RPBE//rev-vdW-DF2 gives the reaction Ru(EtCp)(dmpd)* + O* → Ru(CH3C(CH2)CHC(CH2)CH2)(EtCp)* + OH* on Ru(10-15) precovered with 5.9 O per nm² (1.69 nm² cell, dmpd: 2,4-dimethylpentadienyl) (remark: the barrier may be far too high, as the path may not begin at the reactant's lowest pose; the layer rearranges into a higher form than its reference, and a lower one may exist; the search may have missed a lower arrangement of the layer; the clean surface's cell may differ in width) a transition-state destabilisation relative to the clean surface, both energies referenced to the gas (positive = less stable) of 2.21 eV.

r2SCAN ΔSCF predicts that the metal atom (of those within 4 Å) whose 1s level changes most at an O vacancy (charge +2) in amorphous In-Ga-Zn-O (In:Ga:Zn = 3:2:1) (remark: not checked against measurements; a learned potential made the glass; without the cell's charged background, about 0.2 eV higher per unit of positive charge; most sites include a lasting rearrangement of the glass) has a Zn 2p ⟨ΔE$_b$⟩ over 9 Zn sites (zero at the mean Zn binding energy of the film without defects) of 0.54 eV, a Zn 2p binding energy minus its mean value in the defect-free film (minimum over 9 Zn sites) of -0.03 eV, a Zn 2p binding energy minus its mean over Zn atoms in the defect-free film, highest of 9 sites where the atom in question is Zn of 1.34 eV, an avg. ΔBE(Zn 2p) (4 sites bonded to 3 O, vs. mean Zn BE of the defect-free film) of 0.77 eV and an avg. ΔBE(Zn 2p) (4 sites bonded to 4 O, vs. mean Zn BE of the defect-free film) of 0.41 eV.

PBE0-D3(BJ)//ωB97X-D3(BJ) predicts that the pre-reaction complex of the gas-phase protolysis Al(C$_2$H$_5$)$_2$(NH$_2$) + NH$_3$ → Al(C$_2$H$_5$)(NH$_2$)$_2$ + C$_2$H$_6$ (singlet spin state) (remark: not checked against measurements) has a relative enthalpy at 298 K (vs. separated reactants) of -85.1 kJ/mol.

rev-vdW-DF2 predicts that adsorbed CH$_2$CC on θ-CuAl$_2$(101) with mixed Al/Cu termination (remark: this method missed its lab check) has a formation energy referenced to gas-phase CH$_4$ and H$_2$ of 4.25 eV.